DFT results

tetragonal SnPb3S4 in P4/mmm, +2.4% biaxial strain in the (110) plane by LDA -> mean atomic volume 25.2 Å³ per atom